First-principles data

| Formula | Space group | Case | Method | ΔEf [eV/atom] |
|---|---|---|---|---|
| BeZnGe2As4 | #121 | - | r²SCAN | -0.22 |
| FeScRuO5 | #14 | - | r2SCAN+U | -2.20 |
| Li4Mn8Fe3GaO16 | #115 | - | r2SCAN+U | -1.98 |
| Cr2SiOSe4 | #160 | - | r2SCAN+rVV10 | -1.14 |
| BaTiO | #63 | - | r²SCAN | -1.88 |
| YVO4 | I41/amd | - | r2SCAN+rVV10 | -3.33 |
| VSb2Se7 | #12 | - | r2SCAN+rVV10 | -0.24 |
| Cu2Be2O5 | #4 | - | r²SCAN | -1.56 |
| BiPa2S6 | #189 | spin polarization neglected | r2SCAN+rVV10 | -1.40 |
| BaZnSnSe4 | #40 | - | r²SCAN | -1.15 |
| RhZn3Sb3 | Pm | no spin | r2SCAN+rVV10 | -0.15 |
| Y2MgMoO6 | #59 | - | r²SCAN | -3.06 |
| Ge5Se4S | #166 | - | r2SCAN+rVV10 | -0.16 |
| Sc4Si3 | #1 | - | r²SCAN | -0.78 |
| Cd2BeO3 | #29 | - | r²SCAN | -1.79 |
| IrTaO5 | #129 | - | r2SCAN+rVV10 | -1.75 |
| BaMg2O3 | #71 | - | r²SCAN | -2.85 |
| AuRuO2 | #166 | - | r²SCAN | -0.61 |
| La2FeTe4 | Fd-3m | - | r2SCAN+rVV10 | -1.17 |
| Mn2TiTe4 | #12 | - | r²SCAN | -0.63 |
| ZnMnSe2 | Pmn21 | - | HSE | -0.96 |
| Cu2PdSi | Pmmn | no spin | r²SCAN | -0.25 |
| AlSi6 | #51 | - | r²SCAN | 0.03 |
| Rb2SrBeH6 | #2 | - | r²SCAN | -0.41 |